Ni₇Fe₆Cu (P4/mmm, tetragonal), P = 1.5 GPa
functional: OFR2
theoretical band-gap energy: 0.00 eV

WHf₄N₄ (I4/m, tetragonal)
functional: PBEsol
volume: 12.0 Å³ per atom

PtRu₆Rh (P-6m2, hexagonal)
functional: HSE06
remark: without LO-TO splitting
top zone-centre optical mode: 234 1/cm

AgLi₃I₄ (Amm2, orthorhombic)
functional: PBEsol
hole effective mass (harmonic mean over directions): 0.770 m0
polycrystalline shear modulus in the Voigt-Reuss-Hill approximation: 5.03 GPa
aggregate Young's modulus Y (VRH): 13.85 GPa
Poisson's ratio (Voigt–Reuss–Hill average): 0.376
longitudinal sound velocity vl (polycrystalline): 2.485 km s⁻¹